Computed values

Y3Li2SrS6 (C2/m, monoclinic); r²SCAN; average volume per atom 22.0 Å³ per atom
Al2Au2Mg2Sr (R-3m, rhombohedral); TPSS; formation enthalpy -0.41 eV atom⁻¹